Calculated properties

PtPd4Zn5 [P4/mmm] by DFT (PBEsol) -> near-Fermi-level density of states (DOS, window half-width ≈ 0.2 eV) 0.322 states/eV per atom